Simulation summary

- the gas-phase dissociative ionization e⁻ + CuCl(OH2) → CuCl⁺ + H2O + 2 e⁻: r2SCAN-D4//ωB97X-D3(BJ) (remark: not checked against measurements) thermochemical threshold energy at 0 K 11.17 eV
- the gas-phase dissociative ionization e⁻ + WSCl → WCl + S⁺ + 2 e⁻: B2GP-PLYP-D3(BJ)//ωB97X-D3(BJ) (remark: not checked against measurements) thermochemical threshold energy at 0 K 15.98 eV
- dissociative ionization of gaseous SiH2(OH2) to SiH2⁺ + H2O + 2e⁻ by electron impact: r2SCAN-D4//ωB97X-D3(BJ) (remark: not checked against measurements) thermochemical threshold energy at 0 K 9.55 eV
- gas-phase dissociative electron attachment e⁻ + MoCl3(PMe3)2 → MoCl2(PMe3)2⁻ + Cl: B2GP-PLYP-D3(BJ)//ωB97X-D3(BJ) (remark: not checked against measurements; a ground state's spin is unsure) thermochemical threshold energy at 0 K 2.76 eV
- gas-phase dissociative ionization e⁻ + GeHMe3 → GeHMe2 + CH3⁺ + 2 e⁻: B2GP-PLYP-D3(BJ)//ωB97X-D3(BJ) (remark: not checked against measurements) thermochemical threshold energy at 0 K 13.13 eV
- electron-induced dipolar dissociation of gaseous COF2 into O⁻ and CF2⁺: ωB97M-V//ωB97X-D3(BJ) (remark: not checked against measurements) thermochemical threshold energy at 0 K 16.66 eV
- gas-phase electron-impact dissociative ionization NbCl5(PH3) + e⁻ → PH3⁺ + NbCl5 + 2e⁻: r2SCAN-D4//ωB97X-D3(BJ) (remark: not checked against measurements) thermochemical threshold energy at 0 K 10.20 eV
- gas-phase reaction e + Cu(O2CH) → Cu⁺ + O2CH + 2e: PBE0-D3(BJ)//ωB97X-D3(BJ) (remark: not checked against measurements) thermochemical threshold energy at 0 K 11.32 eV
- gas-phase EI fragmentation OsI4 + e⁻ → [OsI3]⁺ + I + 2e⁻: ωB97M-V//ωB97X-D3(BJ) (remark: not checked against measurements) thermochemical threshold energy at 0 K 10.10 eV
- the gas-phase dissociative ionization e⁻ + SnMe3(CF3) → SnMe3⁺ + CF3 + 2 e⁻: B2GP-PLYP-D3(BJ)//ωB97X-D3(BJ) (remark: not checked against measurements) thermochemical threshold energy at 0 K 9.30 eV
- gas-phase ion-pair formation e⁻ + Bi(vinyl)2 → Bi(vinyl)⁺ + C2H3⁻ + e⁻: PBE0-D3(BJ)//ωB97X-D3(BJ) (remark: not checked against measurements) thermochemical threshold energy at 0 K 9.14 eV
- gas-phase dissociative ionization e⁻ + IMe → C5H7N2⁺ (SMILES [CH2]n1[c-][n+](C)cc1) + H + 2 e⁻, parent molecule: 1,3-dimethylimidazol-2-ylidene: r2SCAN-D4//ωB97X-D3(BJ) thermochemical threshold energy at 0 K 10.81 eV
- gas-phase dissociative ionization e⁻ + AlMe2(NH3) → AlMe(NH3) + CH3⁺ + 2 e⁻: ωB97M-V//ωB97X-D3(BJ) (remark: not checked against measurements) thermochemical threshold energy at 0 K 11.91 eV
- gas-phase dissociative ionization e⁻ + P(OMe)2 → P(OMe) + OCH3⁺ (rearranged) + 2 e⁻: ωB97M-V//ωB97X-D3(BJ) (remark: not checked against measurements) thermochemical threshold energy at 0 K 10.80 eV
- electron-induced dipolar dissociation of gaseous RuO2Br into O⁻ and RuOBr⁺: ωB97M-V//ωB97X-D3(BJ) (remark: not checked against measurements; unsure, as CCSD(T) disagrees; a ground state's spin is unsure) thermochemical threshold energy at 0 K 12.15 eV
- gas-phase dissociative electron attachment e⁻ + AlHPh → AlH⁻ + Ph: B2GP-PLYP-D3(BJ)//ωB97X-D3(BJ) (remark: not checked against measurements) thermochemical threshold energy at 0 K 2.39 eV
- gas-phase dissociative ionization e⁻ + CH2C≡CH → C2H⁺ + CH2 + 2 e⁻, parent molecule: propargyl radical: PBE0-D3(BJ)//ωB97X-D3(BJ) (remark: not checked against measurements) thermochemical threshold energy at 0 K 17.86 eV
- CoO + F⁻ channel of DEA to gaseous CoOF: r2SCAN-D4//ωB97X-D3(BJ) (remark: not checked against measurements) thermochemical threshold energy at 0 K 1.92 eV
- CI + Br⁻ channel of DEA to gaseous CBrI: PBE0-D3(BJ)//ωB97X-D3(BJ) (remark: not checked against measurements) thermochemical threshold energy at 0 K -0.48 eV
- the gas-phase dissociative electron attachment e⁻ + HfMeF → HfMe + F⁻: PBE0-D3(BJ)//ωB97X-D3(BJ) (remark: not checked against measurements; the spin-orbit correction may lower a closed shell slightly too much) thermochemical threshold energy at 0 K 3.46 eV
- gas-phase dissociative electron attachment e⁻ + Mn(allyl)2 → Mn(allyl) + allyl⁻: PBE0-D3(BJ)//ωB97X-D3(BJ) (remark: not checked against measurements; a ground state's spin is unsure) thermochemical threshold energy at 0 K 1.65 eV
- gas-phase dissociative electron attachment e⁻ + B(OEt)2 → B(OEt) + OEt⁻: ωB97M-V//ωB97X-D3(BJ) (remark: not checked against measurements) thermochemical threshold energy at 0 K 1.85 eV
- electron-induced dipolar dissociation of gaseous SiF2I2 into I⁻ and SiF2I⁺: PBE0-D3(BJ)//ωB97X-D3(BJ) (remark: not checked against measurements) thermochemical threshold energy at 0 K 8.40 eV
- gas-phase dissociative electron attachment e⁻ + SiMe3(CH2Ph) → SiMe2(CH2Ph)⁻ + CH3: r2SCAN-D4//ωB97X-D3(BJ) (remark: not checked against measurements) thermochemical threshold energy at 0 K 2.57 eV
- the gas-phase dissociative electron attachment e⁻ + GeH2(C2H4) → GeH(C2H4)⁻ + H: r2SCAN-D4//ωB97X-D3(BJ) (remark: not checked against measurements) thermochemical threshold energy at 0 K 1.34 eV
- electron-attachment-induced OH loss from gas-phase RuCl2(OH) giving RuCl2⁻: CCSD(T)//ωB97X-D3(BJ) (remark: not checked against measurements; a ground state's spin is unsure) thermochemical threshold energy at 0 K -0.20 eV
- electron attachment to an isolated GaH(NH2)2 molecule with dissociation into neutral GaH(NH2) and the NH2⁻ anion: B2GP-PLYP-D3(BJ)//ωB97X-D3(BJ) (remark: not checked against measurements) thermochemical threshold energy at 0 K 3.23 eV
- the gas-phase dissociative electron attachment e⁻ + C5Me5 → C9H12⁻ (SMILES CC1=C(C)C(C)=C(C)[C]1) + CH3, parent molecule: pentamethylcyclopentadienyl radical: ωB97M-V//ωB97X-D3(BJ) (remark: not checked against measurements) thermochemical threshold energy at 0 K 3.22 eV
- reaction MnOCl(g) + e⁻ → MnCl⁻(g) + O(g): B2GP-PLYP-D3(BJ)//ωB97X-D3(BJ) (remark: not checked against measurements) thermochemical threshold energy at 0 K 2.41 eV
- gas-phase dissociative electron attachment e⁻ + InCpMe → InCp⁻ (rearranged) + CH3: PBE0-D3(BJ)//ωB97X-D3(BJ) (remark: not checked against measurements) thermochemical threshold energy at 0 K 0.34 eV
- electron-induced dipolar dissociation of gaseous ScCl2(NCO) into Cl⁻ and ScCl(NCO)⁺: CCSD(T)//ωB97X-D3(BJ) (remark: not checked against measurements) thermochemical threshold energy at 0 K 8.68 eV
- gas-phase dissociative ionization e⁻ + BMe2(NEtMe) → BMe2⁺ + NEtMe + 2 e⁻: r2SCAN-D4//ωB97X-D3(BJ) (remark: not checked against measurements) thermochemical threshold energy at 0 K 10.96 eV